Calculated properties

When amorphous Si₄₈C₃₈H₁₄ (density 2.254 g/cm³) is calculated with r2SCAN+rVV10 (remark: a learned potential made the glass), the Young's modulus of elasticity is 151.585 GPa, the mean bond length ⟨d⟩ is 1.956 Å, the ΔEf is 0.197 eV/atom and the hydrostatic pressure is -6.152 GPa. When amorphous Si₄₆N₃₁C₂₃ (density 2.801 g/cm³) is calculated with r2SCAN+rVV10 (remark: a learned potential made the glass), the Young's modulus of elasticity is 260.878 GPa, the mean bond length ⟨d⟩ is 1.845 Å, the ΔEf is -0.468 eV/atom and the hydrostatic pressure is -9.916 GPa. We ran r2SCAN+rVV10 on amorphous C₇₃H₁₄Si₁₃ (density 2.051 g/cm³) (remark: a learned potential made the glass) and found that its Young's modulus of elasticity is 163.209 GPa, its average number of nearest neighbors per atom is 3.293, its mean bond length ⟨d⟩ is 1.605 Å, its ΔEf is 0.379 eV/atom and its hydrostatic pressure is 0.632 GPa. We ran r2SCAN+rVV10 on amorphous Si82N18 at 2.577 g/cm³ (remark: a learned potential made the glass) and found that its Young's modulus of elasticity is 144.115 GPa, its average number of nearest neighbors per atom is 3.823, its mean bond length ⟨d⟩ is 2.178 Å, its ΔEf is -0.088 eV/atom and its hydrostatic pressure is 2.053 GPa. We ran r2SCAN+rVV10 on amorphous N₃₉Si₃₇H₂₄ (density 2.802 g/cm³) (remark: a learned potential made the glass) and found that its Young's modulus of elasticity is 201.934 GPa, its mean bond length ⟨d⟩ is 1.760 Å, its ΔEf is -0.713 eV/atom and its hydrostatic pressure is 6.087 GPa. We ran r2SCAN+rVV10 on amorphous Si₅₆N₄₄ (density 2.384 g/cm³) (remark: a learned potential made the glass) and found that its Young's modulus of elasticity is 161.579 GPa, its average number of nearest neighbors per atom is 3.510, its mean bond length ⟨d⟩ is 1.920 Å, its ΔEf is -0.677 eV/atom and its hydrostatic pressure is -4.959 GPa. We ran r2SCAN+rVV10 on amorphous B₆₆H₃₄ (density 1.306 g/cm³) (remark: a learned potential made the glass) and found that its Young's modulus of elasticity is 55.569 GPa, its average number of nearest neighbors per atom is 6.069, its mean bond length ⟨d⟩ is 1.793 Å, its ΔEf is 0.045 eV/atom and its hydrostatic pressure is -1.834 GPa. We ran r2SCAN+rVV10 on amorphous Si₅₈N₄₂ (density 2.911 g/cm³) (remark: a learned potential made the glass) and found that its Young's modulus of elasticity is 212.082 GPa, its average number of nearest neighbors per atom is 3.617, its mean bond length ⟨d⟩ is 1.928 Å, its ΔEf is -0.639 eV/atom and its hydrostatic pressure is 1.401 GPa. When amorphous C₅₁Si₄₉ (density 2.547 g/cm³) is calculated with r2SCAN+rVV10 (remark: a learned potential made the glass), the Young's modulus of elasticity is 232.799 GPa, the mean bond length ⟨d⟩ is 1.928 Å, the ΔEf is 0.268 eV/atom and the hydrostatic pressure is -12.138 GPa. When amorphous C₆₈H₃₂ (density 1.969 g/cm³) is calculated with r2SCAN+rVV10 (remark: a learned potential made the glass), the Young's modulus of elasticity is 152.599 GPa, the average number of nearest neighbors per atom is 3.251, the mean bond length ⟨d⟩ is 1.440 Å, the ΔEf is 0.223 eV/atom and the hydrostatic pressure is 6.040 GPa. When amorphous Si₇₃C₂₇ (density 2.321 g/cm³) is calculated with r2SCAN+rVV10 (remark: a learned potential made the glass), the Young's modulus of elasticity is 138.051 GPa, the mean bond length ⟨d⟩ is 2.147 Å, the ΔEf is 0.288 eV/atom and the hydrostatic pressure is -5.185 GPa. When amorphous Si₅₆H₃₄N₁₀ (density 2.216 g/cm³) is calculated with r2SCAN+rVV10 (remark: a learned potential made the glass), the Young's modulus of elasticity is 89.992 GPa, the mean bond length ⟨d⟩ is 2.173 Å, the ΔEf is 0.003 eV/atom and the hydrostatic pressure is 5.097 GPa. We ran r2SCAN+rVV10 on amorphous C₅₆Si₄₄ (density 2.299 g/cm³) (remark: a learned potential made the glass) and found that its Young's modulus of elasticity is 194.321 GPa, its mean bond length ⟨d⟩ is 1.877 Å, its ΔEf is 0.412 eV/atom and its hydrostatic pressure is -7.695 GPa. We ran r2SCAN+rVV10 on amorphous Si₃₇C₃₁H₁₈N₁₄ (density 2.300 g/cm³) (remark: a learned potential made the glass) and found that its Young's modulus of elasticity is 170.991 GPa, its mean bond length ⟨d⟩ is 1.861 Å, its ΔEf is -0.153 eV/atom and its hydrostatic pressure is -4.921 GPa. When amorphous C48N22Si16H14 at 2.307 g/cm³ is calculated with r2SCAN+rVV10 (remark: a learned potential made the glass), the Young's modulus of elasticity is 163.397 GPa, the average number of nearest neighbors per atom is 3.157, the mean bond length ⟨d⟩ is 1.585 Å, the ΔEf is -0.103 eV/atom and the hydrostatic pressure is 1.989 GPa. When amorphous Si₄₁C₂₅B₂₃H₁₁ (density 2.275 g/cm³) is calculated with r2SCAN+rVV10 (remark: a learned potential made the glass), the Young's modulus of elasticity is 157.397 GPa, the mean bond length ⟨d⟩ is 1.962 Å, the ΔEf is 0.239 eV/atom and the hydrostatic pressure is -4.831 GPa. We ran r2SCAN+rVV10 on amorphous B₅₄C₄₆ (at.%, density 1.868 g/cm³) (remark: a learned potential made the glass) and found that its Young's modulus of elasticity is 186.212 GPa, its average number of nearest neighbors per atom is 3.790, its mean bond length ⟨d⟩ is 1.623 Å, its ΔEf is 0.406 eV/atom and its hydrostatic pressure is -4.078 GPa. We ran r2SCAN+rVV10 on amorphous C₆₅Si₁₇N₁₁H₇ (density 2.891 g/cm³) (remark: a learned potential made the glass) and found that its Young's modulus of elasticity is 354.284 GPa, its average number of nearest neighbors per atom is 3.541, its mean bond length ⟨d⟩ is 1.635 Å, its ΔEf is 0.226 eV/atom and its hydrostatic pressure is 7.714 GPa. When amorphous B₅₄H₄₆ (density 1.792 g/cm³) is calculated with r2SCAN+rVV10 (remark: a learned potential made the glass), the Young's modulus of elasticity is 161.882 GPa, the average number of nearest neighbors per atom is 6.275, the mean bond length ⟨d⟩ is 1.756 Å, the ΔEf is 0.076 eV/atom and the hydrostatic pressure is 17.129 GPa. When amorphous B61C33H6 at 1.824 g/cm³ is calculated with r2SCAN+rVV10 (remark: a learned potential made the glass), the Young's modulus of elasticity is 191.145 GPa, the average number of nearest neighbors per atom is 4.272, the mean bond length ⟨d⟩ is 1.677 Å, the ΔEf is 0.337 eV/atom and the hydrostatic pressure is -4.153 GPa. When amorphous Si59H36O5 at 1.807 g/cm³ is calculated with r2SCAN+rVV10 (remark: a learned potential made the glass), the Young's modulus of elasticity is 49.517 GPa, the average number of nearest neighbors per atom is 3.836, the mean bond length ⟨d⟩ is 2.281 Å, the ΔEf is -0.047 eV/atom and the hydrostatic pressure is 0.777 GPa. We ran r2SCAN+rVV10 on amorphous Si₇₇C₁₅H₈ (density 2.190 g/cm³) (remark: a learned potential made the glass) and found that its Young's modulus of elasticity is 110.517 GPa, its mean bond length ⟨d⟩ is 2.240 Å, its ΔEf is 0.274 eV/atom and its hydrostatic pressure is -4.064 GPa. We ran r2SCAN+rVV10 on amorphous Si₄₆C₂₅N₁₉H₁₀ (density 2.580 g/cm³) (remark: a learned potential made the glass) and found that its Young's modulus of elasticity is 200.022 GPa, its mean bond length ⟨d⟩ is 1.894 Å, its ΔEf is -0.234 eV/atom and its hydrostatic pressure is -7.797 GPa. We ran r2SCAN+rVV10 on amorphous Si₈₇N₁₃ (density 2.433 g/cm³) (remark: a learned potential made the glass) and found that its Young's modulus of elasticity is 131.106 GPa, its mean bond length ⟨d⟩ is 2.238 Å, its ΔEf is 0.012 eV/atom and its hydrostatic pressure is -0.130 GPa.